DFT results

rhombohedral Ge<sub>3</sub>Si<sub>3</sub>N<sub>8</sub> (R3), +1% biaxial strain in the (0001) plane, other dimensions held | PBE | electron effective mass 0.32 m₀
orthorhombic NbWO<sub>4</sub> (Cmmm) | PET-OMAD-S (machine-learned potential) | arithmetic mean of the Voigt and Reuss shear moduli 115.5 GPa | modulus of elasticity (Hill average) 302.3 GPa
rhombohedral GeSi<sub>13</sub> (R3m), -2% biaxial strain in the (0001) plane | PBE | lattice strain perpendicular to the (0001) planes 0.844 %
La3YO6 (P3m1) | r2SCAN (remark: doubtful: it includes the strain energy of another functional's geometry) | E<sub>f</sub> -3.76 eV atom⁻¹